Simulation summary

formula, system, method, remark, minimum log10 ratio of the uptake rate on Ru(0001) to that on TiO2 at 350 °C, upper estimate of log10 of the uptake rate on Ru(0001) relative to TiO2 at 350 °C
clean (0001) surface of ruthenium in comparison with amorphous TiO2 bearing 4.1 OH per square nanometer, "initial uptake of tricarbonyl(trimethylenemethane)ruthenium after the inhibitor butanal (100 Pa; a full layer wherever it stays), p_precursor = 10 Pa", transition-state theory on rev-vdW-DF2//r2SCAN+rVV10 (no better than guessing on published processes), "this method missed its lab check on sticking probabilities; first steps on ideal surfaces, not a film's selectivity; one patch of a glass that a learned potential made; the limits are for a further step that takes 1 s or no time; this approach missed its lab check on selectivity; uptake on Ru(0001) may be too high; uptake on TiO2 is rough", -2.0, 0.5